Simulation summary

| compound | space group | system | functional | average bond length from Ba to its 8 closest atoms [Å] |
|---|---|---|---|---|
| BaSrCl₄ | Pmmn | 2/2 SL | PBE | 3.173 |